{"formula": "tetragonal LiO4I", "sg": "I4_1/a", "xc": "PBEsol+D3", "lowest ω_opt(Γ) (< 0 if imaginary) [cm-1]": 55.36}
{"formula": "LiInSe2", "sg": "P-4m2", "xc": "SevenNet-l3i5 (machine-learned potential)", "lowest ω_opt(Γ) (< 0 if imaginary) [cm-1]": 64.62}
{"formula": "orthorhombic TaNbC2", "sg": "Pmm2", "case": "lattice fixed to that of TaNbN2", "xc": "PET-OMat-S (machine-learned potential)", "lowest ω_opt(Γ) (< 0 if imaginary) [cm-1]": 117.8}
{"formula": "anatase titania", "sg": "I4_1/amd", "measured": "electronic permittivity 6.25 (anatase, at 600 nm), refractive index 2.6 (anatase, at 589 nm, natural mineral), size of the birefringence 0.073 (anatase, at 589 nm)", "xc": "LDA", "lowest ω_opt(Γ) (< 0 if imaginary) [cm-1]": 153.1, "one-third of the trace of the high-frequency dielectric tensor": 6.673, "long-wavelength refractive index n∞ averaged over polarisation directions": 2.583, "birefringence (ne − no)": -0.117}
{"formula": "L12 Ni3Pd", "sg": "Pm-3m", "xc": "EAM (force field)", "lowest ω_opt(Γ) (< 0 if imaginary) [cm-1]": 160.2}
{"formula": "ScLiC2", "sg": "P4/nmm", "xc": "PET-OMat-S (machine-learned potential)", "lowest ω_opt(Γ) (< 0 if imaginary) [cm-1]": 176.9}
{"formula": "tetragonal Sc2YN3", "sg": "I4/mmm", "case": "lattice fixed to that of Sc2InN3", "xc": "PET-MAD-S 1.6 (machine-learned potential)", "lowest ω_opt(Γ) (< 0 if imaginary) [cm-1]": 184.1}
{"formula": "hexagonal ScCdGe", "sg": "P6_3mc", "xc": "PET-OMAD-S (machine-learned potential)", "lowest ω_opt(Γ) (< 0 if imaginary) [cm-1]": 53.88}
{"formula": "tetragonal CdScGaC2", "sg": "P-4m2", "xc": "r²SCAN", "lowest ω_opt(Γ) (< 0 if imaginary) [cm-1]": -103.4}
{"formula": "PbHgTe2", "sg": "R-3m", "xc": "PET-MAD-S 1.6 (machine-learned potential)", "lowest ω_opt(Γ) (< 0 if imaginary) [cm-1]": 35.15}
{"formula": "cubic Au3Zn", "sg": "Pm-3m", "case": "lattice fixed to that of Au3Cd", "xc": "PBEsol", "lowest ω_opt(Γ) (< 0 if imaginary) [cm-1]": 47.62}
{"formula": "tetragonal KLiSnN2", "sg": "P-4m2", "case": "+0.5% equibiaxial strain in (100)", "xc": "PBEsol", "lowest ω_opt(Γ) (< 0 if imaginary) [cm-1]": 87.96}
{"formula": "tetragonal PbSrHf2O6", "sg": "P4/mmm", "xc": "SevenNet-0 (machine-learned potential)", "lowest ω_opt(Γ) (< 0 if imaginary) [cm-1]": -96.47}
{"formula": "MgSnBi2", "sg": "R3m", "xc": "PET-MAD-S 1.6 (machine-learned potential)", "lowest ω_opt(Γ) (< 0 if imaginary) [cm-1]": 17.30}
{"formula": "molybdenum diselenide", "case": "two-dimensional (2D) nanosheet, uniaxially strained in-plane by -1.2%, normal to a shortest lattice vector", "xc": "PBEsol", "lowest ω_opt(Γ) (< 0 if imaginary) [cm-1]": 167.6}
{"formula": "tetragonal CSi3", "sg": "P-4m2", "case": "at a pressure of 6 GPa", "xc": "GFN1-xTB (tight binding)", "lowest ω_opt(Γ) (< 0 if imaginary) [cm-1]": 169.4}
{"formula": "PbMoO5", "sg": "Amm2", "xc": "PET-OMAD-S (machine-learned potential)", "lowest ω_opt(Γ) (< 0 if imaginary) [cm-1]": -281.3}
{"formula": "KYF4", "sg": "R-3m", "case": "+4.5% shear strain between [0001] and [1-100]", "xc": "PBE", "lowest ω_opt(Γ) (< 0 if imaginary) [cm-1]": 81.70}
{"formula": "hexagonal beryllium", "sg": "P6_3/mmc", "xc": "PBEsol", "lowest ω_opt(Γ) (< 0 if imaginary) [cm-1]": 473.7}
{"formula": "Pb2ZrHfO6", "sg": "Fm-3m", "xc": "MACE-MPA-0 (machine-learned potential)", "lowest ω_opt(Γ) (< 0 if imaginary) [cm-1]": -167.5}
{"formula": "tetragonal Fe2NO5", "sg": "I4_1/amd", "xc": "CHGNet 0.3.0 (machine-learned potential)", "lowest ω_opt(Γ) (< 0 if imaginary) [cm-1]": -108.9}
{"formula": "tetragonal magnesia", "sg": "P4_2/mnm", "case": "lattice fixed to that of ZnO", "xc": "PET-OMAD-S (machine-learned potential)", "lowest ω_opt(Γ) (< 0 if imaginary) [cm-1]": 93.54}
{"formula": "trigonal ZrTi2N3", "sg": "P-3m1", "xc": "r²SCAN", "lowest ω_opt(Γ) (< 0 if imaginary) [cm-1]": 165.4}
{"formula": "cubic PbCaHfSnO6", "sg": "F-43m", "xc": "PBEsol", "lowest ω_opt(Γ) (< 0 if imaginary) [cm-1]": -205.1, "one-third of the trace of the high-frequency dielectric tensor": 5.311}
{"formula": "monoclinic AlInN2", "sg": "Cm", "xc": "r²SCAN", "lowest ω_opt(Γ) (< 0 if imaginary) [cm-1]": 96.83, "one-third of the trace of the high-frequency dielectric tensor": 5.564, "long-wavelength refractive index n∞ averaged over polarisation directions": 2.359}
{"formula": "rutile germanium oxide", "case": "under uniaxial strain of -0.8% in the [100] direction", "xc": "PBEsol", "lowest ω_opt(Γ) (< 0 if imaginary) [cm-1]": 142.4}
{"formula": "rhombohedral NaCu3O2", "sg": "R-3m", "xc": "PBEsol", "lowest ω_opt(Γ) (< 0 if imaginary) [cm-1]": 66.60}
{"formula": "tetragonal CdZnTe2", "sg": "P-4m2", "case": "uniaxial ε_[100] = -1.5%, ε⊥ = 0", "xc": "MACE-MPA-0 (machine-learned potential)", "lowest ω_opt(Γ) (< 0 if imaginary) [cm-1]": 38.23}
{"formula": "cubic SrZrO3", "sg": "Pm-3m", "case": "at 6 GPa", "xc": "PET-MAD-S 1.6 (machine-learned potential)", "lowest ω_opt(Γ) (< 0 if imaginary) [cm-1]": -60.84}
{"formula": "tetragonal NbWAl6", "sg": "P4/mmm", "xc": "PET-MAD-S 1.6 (machine-learned potential)", "lowest ω_opt(Γ) (< 0 if imaginary) [cm-1]": 113.5}
{"formula": "rhombohedral strontium magnesium fluoride", "sg": "R-3m", "xc": "PET-MAD-S 1.6 (machine-learned potential)", "lowest ω_opt(Γ) (< 0 if imaginary) [cm-1]": -118.9}
{"formula": "wurtzite gallium(III) arsenide", "sg": "P6_3mc", "case": "+1.2% equibiaxial strain in (0001)", "xc": "Tersoff (force field)", "lowest ω_opt(Γ) (< 0 if imaginary) [cm-1]": 98.80}